TaPt2 (I4/mmm, No. 139) by PBEsol → average DOS within approximately ±0.2 eV of the Fermi level 0.410 states/eV per atom, ⟨v_F⟩ 5.142 10⁵ m/s, Hill-averaged shear modulus G_H 73.70 GPa, VRH Young's modulus 203.1 GPa, elastic stiffness constant C11 319.9 GPa, elastic stiffness constant C12 298.4 GPa
CsSiS3 (P-1, No. 2) by r2SCAN+D3(BJ) → orientationally averaged effective hole mass (harmonic average) 1.542 m0